Calculated properties

harmonic transition-state theory on optB88-vdW//rev-vdW-DF2 gives the elementary step MoO2Br2* → MoOBr2* + O* on the Si termination of Mo3Si(110) at 14.8 nm⁻² H precoverage (surface cell area 1.35 nm²) (remark: the same calculation in rev-vdW-DF2 missed its lab check on clean surfaces' barriers; the barrier may be too high, as the path starts above the reactants' lowest state; the layer rearranges into a higher form than its reference, and a lower one may exist; may be too fast, as any rise to the separated fragments isn't counted) a log10 of the unblocked reaction probability per gas-surface encounter at 300 °C (no blocking by the layer) of 0.0.
DFT (r2SCAN) gives a substitutional chromium atom in tantalum metal (P4_2/mnm, #136) (most favorable crystallographically distinct site) a net Bader charge of chromium of -0.29 e, a magnetic moment on the Cr atom of 1.53 μ_B, a defect relaxation volume of -6.4 Å3 and a closest Cr-Ta contact of 2.68 Å.
r2SCAN+rVV10 gives magnesium and titanium co-doped GaN, hexagonal BN-like polymorph with planarity enforced, 16.7% and 16.7% of cation sites respectively (in-plane cell vectors of the wurtzite phase's (0001) plane scaled by -2% biaxial strain, one special quasi-random Ga32Mg8Ti8N48 cell) an average volume per cation of 21.90 Å3, a c/a axial ratio of 1.596 and a half the trace of the in-plane stress tensor (tensile positive) of -30.2 GPa.
r2SCAN+rVV10 predicts that a free-standing (001) slab of monoclinic (P21/c) Hf0.5Zr0.5O2 with 6 cation layers (Hf and Zr in alternate planes, 2×1 cell, bare, doped with 1 N for O and 1 F for O per 53 Å² cell, dopants in the middle layers) (remark: not checked against measurements; the k-mesh can miss a band edge) has an ionization potential, face with the higher vacuum level before doping of 8.09 eV, an IE at the face with the lower vacuum level in the undoped film of 7.19 eV, an E_A at the face with the higher vacuum level prior to doping of 4.11 eV, an electron affinity at the face with the lower pre-doping vacuum level of 3.21 eV and a calculated bandgap energy (counting any surface states) of 4.0 eV.
hybrid DFT (HSE06) gives a (Ga2Al)≡N• dangling bond near the Si3N4/polar Al0.25Ga0.75N interfaces (0.8 Å into the Al0.25Ga0.75N from interface 2, the N face, (000-1), of Al0.25Ga0.75N against Si3N4, total charge 0, reaction: N-H → bare N + H on a nearby anion) (remark: one path at one site in one model; not checked against measurements) a forward activation energy of 1.86 eV, a reverse activation energy of 0.92 eV and a reaction energy, ΔE of 0.94 eV.
DD-RSH-CAM gives tin incorporated on the zirconium sublattice in monoclinic zirconium oxide (remark: a further charge may be stable) a highest stable defect charge state of 0.00 e and a lowest stable net charge of -2 e.
DFT (r2SCAN) predicts that an O atom (bonded to 2 In and 2 Ga; 2.40 Å from the defect) at an O vacancy holding one H (charge -1; as H on metal; the missing O was bonded to 1 In and 2 Ga; nearest metals Ga at 1.8 Å, Ga at 2.0 Å, In at 2.4 Å, Ga at 2.8 Å and In at 3.1 Å) in In-Ga-O in the amorphous phase (In:Ga at. ratio 2:1) (remark: not checked against measurements; a learned potential made the glass; it may ionize in a larger cell; metals trap two of the electrons, and in HSE06 such forms are almost never as stable as charge +1; without the cell's charged background, about 0.2 eV higher per unit of positive charge; with the core hole its sign may differ) has an initial-state contribution to the O 1s binding energy shift from the average over O atoms in the defect-free film of 0.16 eV and an initial-state chemical shift of the O 1s XPS binding energy from the same atom's defect-free value of -0.27 eV.
r2SCAN+rVV10//rev-vdW-DF2 predicts that AlH(CH3)2* on Al/Ir-terminated IrAl(110) with Ir* preadsorbed at 15.6 nm⁻² (surface cell area 1.02 nm²) (remark: the same calculation in rev-vdW-DF2 missed its lab check on clean surfaces; a bond is so stretched that an adsorbate may be little more than its pieces; a pose with a barely broken bond is lower; an adsorbed state may be short-lived; it may split as it lands) has an adsorption energy (negative values indicate binding) of -3.77 eV.
r2SCAN+rVV10 predicts that Y-substituted polar orthorhombic HfO2 with Y on 12.5% of cation sites and 3.12% of the O sites vacant to compensate it (epitaxial constraint: polar phase (111), biaxial strain 0%, orientation of lowest energy for this phase, 1 SQS, Hf28Y4O62) has a mean Bader charge on Y atoms of 2.25 e, a mean Bader charge on Hf atoms of 2.72 e and a mean Bader charge on O atoms of -1.38 e.
rev-vdW-DF2 predicts that (CH3)3CNH2 adsorbed on Ru(0001) precovered with 2,4-dimethylpentadienyl at 1.3 per nm² (1.59 nm² cell, dmpd: 2,4-dimethylpentadienyl) (remark: this method missed its lab check on clean surfaces) has an adsorption energy (negative values indicate binding) of -1.23 eV.
RPBE gives diffusion of the pair of substitutional Ni and a vacancy on Si sites in bulk C11b MoSi2 (remark: not checked against measurements) an energy barrier for migration of 0.42 eV.
HSE06 on r2SCAN geometries predicts that an H atom (neighbours Zn at 1.66 Å (which has 3 O), In at 1.89 Å (4 O); nearest O at 2.61 and 2.66 Å) at an O vacancy with one H 2.6 Å away (charge +1; as H on metal; the missing O was bonded to 1 In and 3 Zn; the metals nearest to the vacant site are Zn at 2.4 Å, Zn at 2.6 Å, Zn at 2.7 Å, In at 2.9 Å and Zn at 3.1 Å) in In-Zn-O in the amorphous phase (In:Zn at. ratio 1:5) (remark: such values missed their lab check, which had only other elements; a learned potential made the glass; includes a lasting rearrangement of the glass) has a NQCC C_Q for ²H of 0.067 MHz and an EFG asymmetry parameter η of 0.37.
r2SCAN molecular dynamics predicts that one impact of a neutral 5 eV Cl atom on fluorinated m-HfO2(-111) slab with F coverage of 18.3 nm⁻² (normal incidence at 0 K, aimed 0.1 Å off the highest Hf, the path missing an F 1.8 Å above the top by 0.54 Å and a top-level Hf by 0.10 Å, z measured downward from the host's highest atom, negative above it) (remark: the total energy wasn't well conserved; one trajectory, not a mean) has an E_kin,slab(t = 609.6 fs) of 1.17 eV.
r2SCAN molecular dynamics predicts that one impact of a neutral 25 eV Kr atom on Si0.5Ge0.5(100)-(2×1), with one Cl on each dimer atom (incident along the normal, aimed at a point 0.1 Å from the highest Si atom, on a line that passes 0.64 Å from Cl 1.9 Å above the top and 0.10 Å from Si at the top, slab at 0 K, depths below the host's highest atom, negative above it) (remark: one trajectory, not a mean) has a ΔPE at 57.8 fs of 3.53 eV, a ΔPE at 76.2 fs of 7.23 eV, a ΔPE at 132.5 fs of 17.79 eV, a ΔPE at 216.5 fs of 16.29 eV, a ΔPE at 258.5 fs of 15.00 eV and a ΔPE at 336.5 fs of 13.96 eV.
RPBE//rev-vdW-DF2 predicts that the elementary reaction TiI4* → TiI3* + I* on the Si-terminated (111) surface of C54-phase TiSi2 at a preadsorbed H coverage of 17.6 nm⁻² (surface cell area 1.36 nm²) (remark: the layer has a lower arrangement that the search missed; the saddle has no imaginary mode on a rigid slab; the surface itself rearranges; the layer rearranges into a lower form than its reference; the search may have missed a lower arrangement of the layer; may include a further rebuilding of the surface; it binds differently on the clean surface; the clean surface's value is doubtful) has a coverage-induced shift of the transition-state energy from its clean-surface value, both relative to the gas phase of 1.54 eV.
RPBE predicts that an ordered alloy with O on 1 of 8 N sites in AlN (P63mc) (wurtzite structure, neutral Al8N7O cell of symmetry Cm, in shear on (10-10) along [-12-10], other stresses relaxed) (remark: not checked against measurements; the structure may change to another form before the highest stress; may be of another magnetic state; the cell distorts with no load, and only one orientation of that was followed; earlier instabilities weren't tested; the guest probably rearranges at a first, lower peak) has an ideal shear strength (a later, higher peak of the true stress) of 15.9 GPa.
DFT (r2SCAN) gives the recoil ejection of H from the surface of H-passivated Si(110) (initially one H per top-layer Si) with HCl added at a coverage of 1.6 nm⁻² (outward normal impulse on the hydrogen atom, bound to 1 surface silicon atom and recessed 1.12 Å from the highest atom, 1.25 nm² simulation cell at 0 K) (remark: Bader's method divides the host's own bonds unreliably) a mean partial charge from Bader analysis on the silicon attached to it before momentum transfer of 1.86 e.
r2SCAN-D4/SMD//B3LYP-D4 predicts that the reaction of HCl with the germanium silicate model compound GeF3-OSi(OH)3 to break the Ge–O bond under aqueous conditions (3 extra explicit H2O, [preassociated etchant] = 1 M, associative mechanism) (remark: this method missed its lab check) has a Gibbs free energy of the fifth transition state (Ge–O bond cleavage) relative to the separated reactants at 25 °C of -14.8 kJ/mol and a ΔG of the product complex vs. separated reactants (25 °C) of -45.8 kJ/mol.
LAK on r2SCAN geometries predicts that an O atom (bonded to 4 Zn at 1.90 to 1.98 Å) in amorphous Ga-Zn oxide (Ga:Zn = 1:5) (defect-free, quenched sample 4) (remark: such values missed their lab check; a learned potential made the glass) has a C_Q(¹⁷O) of -1.71 MHz.
RPBE predicts that ScPtGa (Pnma, #62) (remark: not checked against measurements) has a resistivity–mean free path product for transport along a, constant-λ approximation of 9.96 ×10⁻¹⁶ Ω m², a ρ₀λ product along b (constant mean free path approximation) of 13.9 ×10⁻¹⁶ Ω m², a ρ₀λ product along c (constant mean free path approximation) of 23.6 ×10⁻¹⁶ Ω m² and an orientation-averaged ρ₀λ figure of merit in the constant-mean-free-path approximation of 14.0 ×10⁻¹⁶ Ω m².
RPBE//rev-vdW-DF2 gives Hf(cyclo[CCHCHCHCH])(N(CH3)2)3 adsorbed on Hf/N-terminated HfN(100) (remark: the same calculation in rev-vdW-DF2 missed its lab check; an adsorbate's ring lies on the surface, and has nearly left its metal) a formation energy relative to Hf(s), CH4(g), NH3(g) and H2(g) of 10.92 eV.
RPBE + defect scattering theory predicts that interstitial N next to a vacancy of Ta in Al3Ta (I4/mmm) (D022 structure) (remark: not checked against measurements; only the initial slope, as a whole at.% may add far less; spin-orbit coupling would change it) has a Tr(Δρ_0)/(3c) (c → 0) of 121 μΩ cm per at.%.
ωB97M-V/SMD//B3LYP-D4 with no outer waters predicts that aqueous [Hg(C6H5N3)(H2O)5]²⁺ (distorted octahedral, singlet, ligand bound by 1 ring N, protonated at ring N; ligand, in any protonation state: benzotriazole) has a Hg IAO atomic charge of 1.49 e, an intrinsic atomic orbital charge on the benzotriazole ligand of 0.20 e, an average H2O ligand charge (IAO) of 0.06 e and a most positive IAO partial charge among the hydrogen atoms of 0.439 e.
DFT (r2SCAN) gives an O atom (of a hydroxyl; neighbours Zn at 2.05 Å (which has 4 O), In at 2.23 Å (6 O), In at 2.27 Å (4 O); H at 0.974 Å; 0.97 Å from the defect) at interstitial H (charge -1; as a hydroxyl; nearest metals In at 2.6 Å, Zn at 2.7 Å, In at 2.7 Å, Zn at 2.9 Å and Zn at 2.9 Å) in In-Zn-O in the amorphous phase (In:Zn at. ratio 1:3) (remark: such values missed their lab check; a learned potential made the glass; it may ionize in a larger cell; metals trap two of the electrons, and in HSE06 such forms are almost never as stable as charge +1; includes a lasting rearrangement of the glass) a C_Q(¹⁷O) of -5.87 MHz and an EFG asymmetry parameter η of 0.22.
DFT (PBEsol) gives interstitial nitrogen paired with the aluminum vacancy in Pt2Al3 (P-3m1, #164) (Al(1a) vacancy) (remark: not checked against measurements; a lower pair with a displaced host atom isn't counted; only metastable, as the same atoms are lower as a pair) an E_f − E_f,min for N sites, Pt-rich limit bounded by zero native defect formation energy of 1.20 eV, an E_f − E_f,min for N sites, Al-rich limit bounded by zero native defect formation energy of 4.41 eV and an E_f − E_f,min for N sites at mid-range chemical potentials of 2.53 eV.
r2SCAN+rVV10//rev-vdW-DF2 predicts that OC(O)CHCO(ads) → CHC(O)O(ads) + CO(ads) on Rh(100) (remark: not checked against measurements) has a reaction energy with each species adsorbed separately of -0.20 eV.
hybrid DFT (HSE06) predicts that In on C's site in C (Fd-3m) (charge +1, spin 1, about C3v symmetry, nucleus: C with 4 C at 1.50 to 1.57 Å, 1.5 Å from the atom with the most spin, mean of 6 alike) has a smallest-magnitude principal value of the ¹³C hyperfine tensor of -3.19 MHz, an A(¹³C) principal value (second largest in magnitude) of -7.18 MHz, a ¹³C hyperfine principal value A_zz (largest in magnitude) of -8.46 MHz and a core-polarization correction to the ¹³C Fermi-contact hyperfine coupling of -0.97 MHz.
optB88-vdW//rev-vdW-DF2 predicts that Si2H6 adsorbed on Si-terminated tetragonal WSi2(112) precovered with 9.6 CO per nm² (surface cell area 1.24 nm²) (remark: the same calculation in rev-vdW-DF2 missed its lab check on clean surfaces; the surface itself rearranges; the layer rearranges into a lower form than its reference; an adsorbed state may be short-lived; the layer has a lower arrangement that the search missed; the search may have missed a lower arrangement of the layer; may include a further rebuilding of the surface; the layer is metastable) has an adsorption energy (negative values indicate binding) of -0.53 eV and an adsorption energy penalty vs. the clean surface (positive = weaker binding) of -0.07 eV.
DFT (r2SCAN) predicts that an In atom (bonded to 5 O; 3.43 Å from the defect) at an O vacancy (charge +2; the missing O was bonded to 2 In and 1 Zn; nearest metals Zn at 1.7 Å, In at 2.5 Å, In at 2.6 Å, In at 3.4 Å and In at 3.5 Å) in amorphous 10:1:1 indium-gallium-zinc oxide (remark: not checked against measurements; a learned potential made the glass; without the cell's charged background, about 0.2 eV higher per unit of positive charge; with the core hole its sign may differ) has an initial-state contribution to the In 1s binding energy shift from the average over In atoms in the defect-free film of 0.26 eV and an initial-state chemical shift of the In 1s XPS binding energy from the same atom's defect-free value of -0.39 eV.
HISS gives gold incorporated on the magnesium sublattice in B1 magnesia (spin-polarized, total moment 2 μB at charge state +1 and 1 μB at charge state 0) (remark: the spin is unsure; such values missed their lab check) an E_rel (q = +1, from the q = 0 geometry) of 1.37 eV, a HR factor, q = +1, starting at the q = 0 geometry of 21, an accepting-mode phonon energy ħΩ for charge state +1, along the +1/0 configuration coordinate of 58 meV, an E_rel (q = 0, from the q = +1 geometry) of 1.48 eV, a HR factor, q = 0, starting at the q = +1 geometry of 23 and an accepting-mode phonon energy ħΩ for charge state 0, along the +1/0 configuration coordinate of 59 meV.
DFT (r2SCAN) predicts that Mn substituting for Al at the Σ7 (321)[-111] symmetric tilt grain boundary in CsCl-type RuAl (one solute atom per 1.00 nm²) (remark: not checked against measurements) has a min E_seg vs. substitutional solute in bulk RuAl (E_seg < 0: segregation favored) of -0.04 eV.
CCSD(T)//ωB97X-D3(BJ) predicts that the protolytic elimination of CH3OH from Hf(CH3O)2(OH)2 + H2O to form Hf(CH3O)(OH)3 in the gas phase (remark: the same calculation in ωB97M-V missed its lab check on activation energies; the saddle lies below the separated products; its basis overbinds saddles with such heavy atoms, so the barrier is probably too low) has an enthalpy barrier at 298 K with respect to the free reactants on the singlet potential energy surface of -14.4 kJ/mol.